Computed values

Compound  Symmetry  System  Functional  Average nearest-neighbor distance ⟨dNN⟩ [Å]  Thickness d from the bottommost to the topmost atom [Å]  a [Å]
hexagonal BN  P-6m2  free-standing 2D crystal, layer count 1  rVV10  1.455  0.000  2.521